{"formula": "isolated Mo⁰–Pb⁰ atom pair", "case": "lowest-energy spin-unrestricted solution found", "xc": "scalar-relativistic r²SCAN", "mean-square total spin ⟨S²⟩ at a distance of 0.9 Å": 0.00, "mean-square total spin ⟨S²⟩ at a distance of 1 Å": 0.00, "mean-square total spin ⟨S²⟩ at a distance of 1.1 Å": 0.00, "mean-square total spin ⟨S²⟩ at a distance of 1.2 Å": 0.00, "mean-square total spin ⟨S²⟩ at a distance of 1.3 Å": 0.00, "mean-square total spin ⟨S²⟩ at a distance of 1.4 Å": 2.03}
{"formula": "amorphous Al2O3 with one added Co atom", "case": "most stable site in each amorphous cell, cell-averaged", "xc": "r2SCAN", "remark": "not checked against measurements; a learned potential made the glass", "(+/2+) double donor level above the valence band [eV]": 2.52, "(-/+) transition level above the valence band [eV]": 3.62}
{"formula": "gas-phase ion-pair formation e⁻ + SiH2(OEt)2 → SiH2(OEt)⁻ + OEt⁺ (rearranged) + e⁻", "xc": "PBE0-D3(BJ)//ωB97X-D3(BJ)", "remark": "not checked against measurements", "thermochemical threshold E_th(0 K) [eV]": 9.89}
{"formula": "alpha-BeO", "case": "beryllium-site lithium (Li_Be), -1 charge state, 1 × 10²⁰ defects per cm³, excluding scattering by free carriers, isotropic average", "xc": "r²SCAN + T-matrix and Boltzmann transport", "remark": "this method missed its lab check on dopants that give free carriers; the defect's scattering is probably a little low", "lattice contribution to the thermal conductivity at 200 K [W/m-K]": 383, "lattice contribution to the thermal conductivity at 400 K [W/m-K]": 173, "lattice contribution to the thermal conductivity at 600 K [W/m-K]": 112}
{"formula": "one Ti atom filling a single Si vacancy 2.1 Å beneath the Sc-terminated (010) facet of ScSi", "case": "axes c < a < b, Ti relaxes off the site", "xc": "BEEF-vdW on rescaled rev-vdW-DF2 geometries", "remark": "the same calculation in rev-vdW-DF2 missed its lab check on pure metals; a host atom moved far off its site; reference state: run without spin, though it may be magnetic", "E_segr from a like site at 5.4 Å depth to this site (negative if exothermic) [eV]": -0.20}
{"formula": "amorphous Ga2O3", "case": "Ga atom (bonded to 4 O; to 5 O without the defect; 2.91 Å from the defect) at interstitial H (charge -1; as H on metal; nearest metals Ga at 1.5 Å, Ga at 2.9 Å, Ga at 2.9 Å, Ga at 3.0 Å and Ga at 3.0 Å)", "xc": "LAK on r²SCAN geometries", "remark": "such values missed their lab check; a learned potential made the glass; usually not the lowest form at this charge; includes a lasting rearrangement of the glass", "⁷¹Ga NMR quadrupolar coupling parameter C_Q [MHz]": -23.7}
{"formula": "[Al(H3SiO4)(OH)(H2O)4]⁺(aq)", "case": "octahedral, singlet, ligand bound by 1 O, protonated at O ×3; ligand, in any protonation state: silicate", "xc": "B3LYP-D4/C-PCM with 12 explicit outer waters", "average Al–O(ligand) bond length [Å]": 1.831, "mean Al–O(hydroxido) bond length [Å]": 1.834, "mean Al–O(aqua) distance [Å]": 1.969, "no. of H-bonds donated to outer H₂O": 8, "number of solute–outer water hydrogen bonds with the solute as acceptor": 6}
{"formula": "Sb in place of one Ti atom 4.5 Å below the Ti(0001) surface", "xc": "BEEF-vdW on rescaled rev-vdW-DF2 geometries", "remark": "the same calculation in rev-vdW-DF2 missed its lab check on pure metals; magnetic, but relaxed without spin", "substitution energy of Sb for Ti (Sb referenced to gas-phase SbH3 minus 3/2 H2, Ti to solid Ti) [eV]": -2.55}